DFT results

compound & symmetry & system & method & remark & result \\
\hline
CoPtSi2 & Pmc21 & - & LDA & doubtful: it includes the strain energy of another functional's geometry & formation energy from the elements -0.7 eV/atom \\
AlPS2Se2 & P-4 & neutral phosphorus-site vacancy (V_P), 24-atom supercell, elemental reference states & PBE+D3 & doubtful: it includes the strain energy of another functional's geometry & E_form 3.9 eV \\
LuScTaNbO8 & P2 & - & PBE & doubtful: it includes the strain energy of another functional's geometry & formation energy referenced to the P2 phases of Lu2TaNbO8 and Sc2TaNbO8 7.281 meV per atom \\
RuNiAl6 & P-6m2 & - & LDA & without LO-TO splitting & highest-frequency Γ mode without LO–TO splitting 416 1/cm \\
ordered In0.5Ga0.5N & R3m & (11-20) face, 5.1 Å thick film & HSE06@PBE & - & VBM depth below vacuum 6.0 eV \\
FeB-type TiSi & Pnma & (001) surface, 5.0 Å film & PBE & doubtful: it includes the strain energy of another functional's geometry & surface energy γ 2.4 J/m2 \\
ordered HfTe1.5S1.5 & - & neutral tellurium-on-sulfur antisite defect (Te_S) (site 3 of 3) in a sheet, 32-atom simulation cell, biaxially strained in-plane by +1%, relative to the pure elements & r2SCAN & - & E_form 1.1 eV \\
TaSi2C3 & P3m1 & (11-20) face, 9.5 Å thick film & PBEsol & - & mean distance to the closest neighbouring atom 1.878 Å; height difference between the highest and lowest nuclei in the film 8.187 Å; smallest interatomic separation 1.782 Å \\